First-principles data

alpha-quartz silicon(IV) oxide, hydrogen in an interstitial position (H(i)), charge +1, C1 symmetry, local vibrational mode: the highest of 2, mainly a stretch of O-H by r2SCAN (remark: may depend on the cell's size and k-points; rough, as the stretch pulls hard on its neighbours) → isotope shift of the harmonic wavenumber (D in place of the defect's H) -861.4 cm-1, harmonic H/D wavenumber ratio (D in place of the defect's H) 1.371, isotope shift of the harmonic wavenumber (¹⁸O in place of ¹⁶O at an O 1.00 Å from the defect's H) -10.8 cm-1